{"formula": "Ta at the Σ11 (113)[1-10] symmetric tilt grain boundary in bcc Mo", "case": "substituting for Mo, 1.01 solute atoms per nm²", "xc": "r²SCAN + Landauer transport", "remark": "this method missed its lab check on pure metals' clean boundaries; may not be converged", "ΔγGB (specific resistance change from the clean GB) [fΩ m²]": -0.005, "RA product [fΩ m²]": 0.853, "mean probability of electron backscattering at the interface [%]": 51.0, "area-normalized Landauer conductance [×10¹⁵ S/m²]": 0.5977}
{"formula": "Mn at the (10-11)[1-210] symmetric tilt grain boundary in hcp Ru", "case": "substituting for Ru, 7.6 solute atoms per nm²", "xc": "r²SCAN + Landauer transport", "remark": "this method missed its lab check on pure metals' clean boundaries; the functionals differ widely on the added resistance; what a magnetic solute adds depends strongly on the functional; the functionals differ on the solute's moment; may not be converged", "ΔγGB (specific resistance change from the clean GB) [fΩ m²]": 0.203, "RA product [fΩ m²]": 0.488, "mean probability of electron backscattering at the interface [%]": 44.2, "area-normalized Landauer conductance [×10¹⁵ S/m²]": 0.9059}
{"formula": "Ti-doped Σ5 (210)[001] symmetric tilt grain boundary in fcc Cu", "case": "taking the place of copper atoms, 7.0 solute atoms per square nanometre", "xc": "r²SCAN + Landauer transport", "remark": "this method missed its lab check on pure metals' clean boundaries; the solute changed the boundary's structure; may not be converged; the boundary changed form in its last relaxation", "ΔγGB (specific resistance change from the clean GB) [fΩ m²]": 0.59, "RA product [fΩ m²]": 0.731, "mean probability of electron backscattering at the interface [%]": 45.8, "area-normalized Landauer conductance [×10¹⁵ S/m²]": 0.6268}
{"formula": "Co-doped Σ5 (310)[001] symmetric tilt grain boundary in fcc Rh", "case": "taking the place of rhodium atoms, 4.38 solute atoms per square nanometre", "xc": "PBEsol + Landauer transport", "remark": "the same calculation in r2SCAN missed its lab check on pure metals' clean boundaries; the solute changed the boundary's structure; the functionals differ widely on the added resistance; what a magnetic solute adds depends strongly on the functional; may not be converged", "ΔγGB (specific resistance change from the clean GB) [fΩ m²]": -0.035, "RA product [fΩ m²]": 0.508, "mean probability of electron backscattering at the interface [%]": 54.4, "area-normalized Landauer conductance [×10¹⁵ S/m²]": 1.071}
{"formula": "Ti substituting for Al at the Σ3 (112)[1-10] symmetric tilt grain boundary in CsCl-type RuAl", "case": "1.15 solute atoms per nm²", "xc": "LAK + Landauer transport", "remark": "the same calculation in r2SCAN missed its lab check on pure metals' clean boundaries; may not be converged", "ΔγGB (specific resistance change from the clean GB) [fΩ m²]": 0.010, "RA product [fΩ m²]": 0.707, "mean probability of electron backscattering at the interface [%]": 49.1, "area-normalized Landauer conductance [×10¹⁵ S/m²]": 0.6941}